Calculated properties

SrMn2O4 (#59)
functional: r²SCAN+U
largest local spin moment inside an integration sphere: 3.30 μB
splitting between spin-up and spin-down bands averaged over the top 1 eV of filled states: 0.018 eV
average spin splitting within 1 eV above the conduction band minimum: 0.006 eV
relative energy of the lowest-lying non-altermagnetic spin structure (lowest altermagnet taken as zero): 0.2 meV per magnetic atom

Rb3Tl3CuCl8 (#12)
functional: r²SCAN+U+rVV10
average Bader volume of Rb: 27.7 Å³
average Bader volume of Tl: 32.8 Å³
average Bader volume of Cu: 11.1 Å³
average Bader volume of Cl: 32.6 Å³

CdSO3 (#14)
functional: r2SCAN
ΔEf: -1.4 eV per atom

La2CoAgGa (#123)
functional: r2SCAN
closest Co–Ga contact distance: 2.28 Å
closest La–Co contact distance: 2.64 Å
closest La–Ag contact distance: 3.48 Å